As2O3 (P21); LDA (remark: doubtful: it includes the strain energy of another functional's geometry); formation enthalpy -1.43 eV per atom [measured: As2O3 (phase not stated): formation enthalpy -1.362 eV/atom (298 K)]
Ti2PdSiGe (Pmc21); PET-OMAD-S (machine-learned potential); formation enthalpy -0.79 eV per atom